Calculated properties

Within PBEsol, at 300 K with vibrations, PrMgPdZn3 (R3m) is found to have a finite-temperature volume V at 300 K (DFT-PBEsol, vibrations included) of 18.08 A^3/atom.
Be(BF4)F (Cc) was studied in r2SCAN+rVV10, where its static dielectric constant ε0 equals 3.
Within r2SCAN+rVV10, averaged at 300 K, As4GeSiZn2 (I-4, tetragonal) is found to have a mean hole effective mass mh* of 0.35 m_e.
Within PBE, RhTl2 intermetallic (I4/mcm, tetragonal) is found to have an average volume per atom of 22 A^3/atom.
Within r2SCAN, BeCu2S4Si (I-42m, tetragonal) is found to have an orientationally averaged coefficient of linear thermal expansion αL at 300 K from fully quasiharmonic r²SCAN calculations of 9.2 ppm/°C and a proportion of the positive part of the thermal expansion coefficient α at 300 K cancelled by phonons with Grüneisen parameter γ < 0, from the r2SCAN functional of 1 %.
Within r2SCAN+rVV10, cesium sodium titanium telluride (Cs2Na2TiTe4) (P42/mcm, tetragonal) is found to have an average volume per atom of 41 A^3/atom.
Within r2SCAN+rVV10, rubidium mercury bromide (RbHgBr3) (R-3c, rhombohedral) is found to have a formation energy per atom of -1.1 eV/atom.
Within r2SCAN, Lu3In3SiF22 (R-3) (remark: without LO-TO splitting) is found to have a top zone-centre optical mode of 733 cm-1.
Within r2SCAN, Nb3Ru5B2 (P4/mbm) is found to have an average volume per atom of 13 A^3/atom.
CSiTh2 (R-3m, rhombohedral) was studied in r2SCAN, where its net magnetic moment μ equals 0.0 Bohr magnetons per atom.
Within r2SCAN, Mg2RhAl intermetallic (F-43m, cubic) is found to have a net magnetic moment μ of 0.0 Bohr magnetons per atom.
Within r2SCAN, of the electrons alone, bromide of Millon's base (P63/mmc, hexagonal) is found to have a n_max − n_min of 0.014 and an optical refractive index of 2.195.
indium monotelluride (Pm-3m, cubic) was studied in r2SCAN+rVV10, where its density equals 7.17 g/cc, its decomposition energy ΔEd (compound minus competing phases) equals 322 meV/atom, its cohesive energy equals 2.69 eV/atom and its density of states at the Fermi level equals 0.58 per eV per atom. In experiments on InTe (tetragonal, I4/mcm), the density is 6.29 g/cm³.
rubidium cadmium bromide (I4/mcm, tetragonal) was studied in Pollmann-Büttner model on r2SCAN+rVV10, with the ions' screening, where its binding energy of the direct exciton including lattice screening equals 0.1243 eV and its direct exciton radius including ionic screening equals 8.9 angstrom.
Within HSE06, BiBO3 (R-3c) (remark: without LO-TO splitting) is found to have a top zone-centre optical mode of 1249 cm-1.
Within HSE06, cesium rubidium lutetium fluoride (Cs2RbLuF6) (Fm-3m, cubic) is found to have a calculated band gap of 8.1 eV.